Q: What does B3LYP-D4/C-PCM with no outer waters give for the [Au(C2H4O2)(OH)(H2O)2]2+ cation in aqueous media (square planar, singlet, ligand bound by 1 carboxyl O, protonated at carboxyl O; ligand, in any protonation state: acetate)?
A: The gold–carboxyl oxygen bond length is 1.997 Å, the d(Au–OH) is 1.959 Å, the min. Au–water bond length is 2.033 Å and the longest Au–OH2 bond length is 2.061 Å.

Task: estimate the B3LYP-D4/C-PCM with no outer waters result for [Au(C2H3O2)(H2O)](aq) (linear, singlet, ligand bound by 1 carboxyl O; ligand, in any protonation state: acetate).
Answer: gold–carboxyl oxygen bond length 2.025 Å and r(Au–O_water) 2.089 Å

Task: estimate the B3LYP-D4/C-PCM with no outer waters result for [Au(C3H3O4)(OH)(H2O)2]⁺(aq) (square planar, singlet, ligand bound by 1 carboxyl O, protonated at carboxyl O; ligand, in any protonation state: malonate).
Answer: gold–carboxyl oxygen bond length 1.974 Å, d(Au–OH) 1.947 Å, min. Au–water bond length 2.062 Å and longest Au–OH2 bond length 2.077 Å